Simulation summary

r2SCAN run on Ge at the Σ17 (410) symmetric tilt grain boundary ([001] tilt axis) in fcc Cu, substituting for Cu 1.1 Å from the boundary plane, one solute atom per 0.79 nm² (remark: this method missed its lab check) finished: E_seg vs. substitutional solute in bulk Cu (E_seg < 0: segregation favored) = -0.38 eV